| compound | space group | method | result |
|---|---|---|---|
| Ho<sub>3</sub>Rh<sub>9</sub>Sn<sub>3</sub>Si<sub>2</sub> | P-62m, no. 189 | r2SCAN meta-GGA | states at the Fermi level per eV per atom of its element (Ho 5d) 0.13; states at the Fermi level per eV per atom of its element (Rh 4d) 0.17; states at the Fermi level per eV per atom of its element (Sn 5s) 0.042; states at the Fermi level per eV per atom of its element (Sn 5p) 0.12; states at the Fermi level per eV per atom of its element (Si 3p) 0.091 |
| Ti<sub>5</sub>In<sub>2</sub>Bi | I4/mmm, no. 139 | r2SCAN meta-GGA | states at the Fermi level per eV per atom of its element (Ti 3d) 0.90; states at the Fermi level per eV per atom of its element (In 5s) 0.009; states at the Fermi level per eV per atom of its element (In 5p) 0.12; states at the Fermi level per eV per atom of its element (Bi 6s) 0.004; states at the Fermi level per eV per atom of its element (Bi 6p) 0.077 |
| ScMgNi | I4mm, no. 107 | r2SCAN meta-GGA | states at the Fermi level per eV per atom of its element (Sc 3d) 0.65; states at the Fermi level per eV per atom of its element (Ni 3d) 0.43 |
| Pa<sub>3</sub>Ni<sub>4</sub>Si<sub>4</sub> | Immm, no. 71 | r2SCAN meta-GGA | states at the Fermi level per eV per atom of its element (Pa 6d) 0.47; states at the Fermi level per eV per atom of its element (Pa 5f) 1.35; states at the Fermi level per eV per atom of its element (Ni 3d) 0.38; states at the Fermi level per eV per atom of its element (Si 3p) 0.20 |
| Pt<sub>2</sub>TiAl | Pmmn, no. 59 | r2SCAN meta-GGA | states at the Fermi level per eV per atom of its element (Pt 5d) 0.28; states at the Fermi level per eV per atom of its element (Ti 3d) 1.21; states at the Fermi level per eV per atom of its element (Al 3p) 0.32 |
| Ba5In4Ga | P4/mmm | r2SCAN meta-GGA | states at the Fermi level per eV per atom of its element (Ba 5d) 0.062; states at the Fermi level per eV per atom of its element (In 5s) 0.005; states at the Fermi level per eV per atom of its element (In 5p) 0.061; states at the Fermi level per eV per atom of its element (Ga 4s) 0.004; states at the Fermi level per eV per atom of its element (Ga 4p) 0.10 |
| La2RuIr3Sb4 | P-4m2 | r2SCAN meta-GGA | states at the Fermi level per eV per atom of its element (La 5d) 0.80; states at the Fermi level per eV per atom of its element (La 4f) 0.12; states at the Fermi level per eV per atom of its element (Ru 4d) 0.69; states at the Fermi level per eV per atom of its element (Ir 5d) 0.38; states at the Fermi level per eV per atom of its element (Sb 5s) 0.055; states at the Fermi level per eV per atom of its element (Sb 5p) 0.26 |
| SrLaGaGe | Amm2 | r2SCAN meta-GGA | states at the Fermi level per eV per atom of its element (Sr 4d) 0.29; states at the Fermi level per eV per atom of its element (La 5d) 0.57; states at the Fermi level per eV per atom of its element (La 4f) 0.039; states at the Fermi level per eV per atom of its element (Ga 4s) 0.008; states at the Fermi level per eV per atom of its element (Ga 4p) 0.23; states at the Fermi level per eV per atom of its element (Ge 4s) 0.007 |